{"formula": "TiO2(B)", "sg": "C2/m", "case": "-3% uniaxial strain along [010]", "expt.": "unstrained TiO2 (anatase, I41/amd): hole mass 0.8 m_e", "xc": "r2SCAN meta-GGA", "remark": "doubtful", "hole effective mass m_h* harmonically averaged over directions [m0]": 3.004}